crystal & symmetry & case & method & calculated band gap [eV] \\
\hline
Ba$_{3}$SrCu$_{4}$O$_{8}$ (barium strontium copper oxide) & Cm, #8 & - & GGA-PBEsol & 0.00 \\
TiCo$_{2}$Si (titanium cobalt silicide) & - & (110) surface slab, thickness ≈ 8 Å, Ni substituted for the outermost Co & HSE06 hybrid DFT & 0.00 \\